Calculated properties

| crystal | symmetry | case | theory | remark | result | lab value |
|---|---|---|---|---|---|---|
| (311)-oriented cubic iron germanide Fe3Ge surface | Pm-3m | thickness t = 6.5 Å | r²SCAN | - | workfunction 4.36 eV | - |
| WPt2 | Cmcm | (001) surface, 6.8 Å film | HSE03 | - | workfunction 5.33 eV | - |
| monoclinic ZnMgC2N4 | P2/m | - | r²SCAN | - | volume 10.7 Å^3/atom | - |
| (001)-oriented orthorhombic iridium boride IrB surface | Pnma | thickness t = 8.1 Å | LDA | - | D(E) averaged from about 0.2 eV below to about 0.2 eV above EF 0.369 states/eV per atom | - |
| Sr4Nb3O10 | I4/mmm | Y substituting for Sr (9-fold site), 1 in 8 | HSE06 | - | ΔE_sub 0.96 eV | - |
| intermetallic Ag5Sn | - | film, in (010) orientation,, t_film ≈ 9 Å, surface ∥ parent {110}_cubic, outermost Ag → Cu | r²SCAN | - | D(E) averaged from about 0.2 eV below to about 0.2 eV above EF 0.209 states/eV per atom | - |
| hexagonal zirconium copper antimonide Zr5CuSb3 | P63/mcm | - | r²SCAN | - | D(E) averaged from about 0.4 eV below to about 0.4 eV above EF 0.550 states/eV per atom | - |
| CoPt3 | Pm-3m | Ga substituting for Pt, 1 in 24 | PBEsol+DMFT | - | largest long-lived d-shell local moment in the paramagnetic state 1.637 Bohr magnetons; max. d-shell μ_inst 1.923 Bohr magnetons | - |
| (11-20)-oriented rhombohedral intermetallic SrPtAl2 surface | R-3m | thickness t = 10.8 Å | MGGAC | doubtful | D(E) averaged from about 0.2 eV below to about 0.2 eV above EF 0.655 states/eV per atom | - |
| YHOSe | P21/m | (100) surface, 20.6 Å film | SevenNet-l3i5+D3(BJ) (machine-learned potential) | - | specific surface energy 0.63 J/m^2 | - |
| PdTl2F6 | P-3m1 | (10-10) surface, 10.2 Å film | PBEsol | - | computed minimum direct band gap 1.737 eV | - |
| rhombohedral Sc8C3O | R-3m | Ta_Sc defect (next to 3 C), 1 of 16 replaced | HSE06 | - | D(E) averaged from about 0.4 eV below to about 0.4 eV above EF 0.448 states/eV per atom | - |
| scheelite-type YVO4 | I41/a | - | r2SCANh | - | computed energy band gap 4.09 eV | YVO4 (I41/amd): optical gap 4.0 eV (approximate absorption edge) |
| monoclinic MoW3SSe7 | Pm | Bi_Se defect (site 6 of 7), 1 of 14 replaced | rVV10 | - | ΔE_sub 2.12 eV | - |
| Nb3Se | Pm-3n | - | r²SCAN | - | polycrystalline Poisson's ratio ν (Hill average) 0.297; longitudinal sound velocity vl (polycrystalline) 5.656 km s⁻¹; transverse wave speed cT in a polycrystalline solid 3.037 km s⁻¹; θD from the mean sound velocity 393.2 K | - |
| monoclinic BiHg4S2Cl5 | P21 | - | PBEsol | - | E_f -0.61 eV per atom | - |
| tetragonal intermetallic MgSc4Zr | P4/mmm | - | r2SCAN-L | - | D(E) averaged from about 0.2 eV below to about 0.2 eV above EF 1.480 states/eV per atom | - |
| rhombohedral indium aluminum nitride In3Al2N5 | R-3m | - | HSE06 | - | computed widest DOS gap near the Fermi level EF 2.576 eV; computed HOMO-LUMO gap 2.576 eV | Al0.40In0.60N (alloy, P63mc): optical gap 2.3 eV (film, 298 K, apparent gap, high residual carrier concentration, optical transmittance) |
| Rb2NaRhBr6 | P-3m1 | (11-20) surface, 11.0 Å film | HSE06 | - | specific surface energy 0.12 J/m^2 | - |
| cubic intermetallic HfZrAl4 | F-43m | Va_Zr^{0} defect, supercell size: 24 atoms | PBEsol | - | D(E) averaged from about 0.4 eV below to about 0.4 eV above EF 0.413 states/eV per atom | - |
| GaInO3 II | - | Ni_Ga defect, 1 of 8 replaced | PBEsol | - | ΔE_sub 3.78 eV | - |
| tetragonal intermetallic PtAgCu3 | I4mm | - | r²SCAN | - | cell parameter a 2.793 angstrom; c-axis lattice parameter 17.15 angstrom | - |
| (110)-oriented orthorhombic intermetallic Mg2FeGa3 surface | Cmcm | thickness t = 9.0 Å | HSE06 | - | net magnetic moment μ 0.43 Bohr magnetons per atom | - |
| hexagonal titanium copper silicide Ti2Cu3Si | P63/mmc | - | PBEsol | - | net magnetic moment μ 0.39 Bohr magnetons per atom | - |
| tetragonal BaLi2GeO4 | I-42m | - | r²SCAN | - | E_f -2.37 eV per atom | - |
| (010)-oriented monoclinic intermetallic Au3In2Sn surface | P21/m | thickness t = 5.8 Å | PBEsol | - | computed energy band gap 0.00 eV | - |
| cubic intermetallic CaZnSn | F-43m | - | r²SCAN | - | cell parameter a 6.662 angstrom; crystallographic density Dx 5.037 g cm⁻³; nearest-neighbor distance averaged over all atoms 2.885 angstrom; minimum nearest-neighbour distance 2.885 angstrom | - |
| rhombohedral scandium bismuth indium oxide ScBi2InO6 | R3 | Pb_Bi defect (site 2 of 2), 1 of 8 replaced | AM05 | doubtful: it includes the strain energy of another functional's geometry | ΔE_sub 1.08 eV | - |
| (110)-oriented tetragonal intermetallic LaScPd2 surface | P4/mmm | thickness t = 4.8 Å | r2SCAN+SOC | - | computed energy band gap 0.00 eV | - |
| cubic intermetallic HfIrCoIn | F-43m | Fe_Co defect, 1 of 8 replaced | r²SCAN | - | ΔE_sub 0.83 eV | - |
| Rb2NaMnO4 | P21/m | (010) surface, 14.9 Å film | HSE06 | - | largest local spin magnetic moment μ_spin 1.638 Bohr magnetons | - |
| intermetallic Rh4Ni5 | - | film, in (100) orientation,, t_film ≈ 8 Å, surface ∥ parent {110}_cubic, outermost Ni → Pt | HSE06 | - | net magnetic moment μ 1.07 Bohr magnetons per atom | - |